Simulation summary

crystal	symmetry	functional	atomic volume [Å³ per atom]
VSbO4Se	P4/nmm	r2SCAN+U+rVV10	15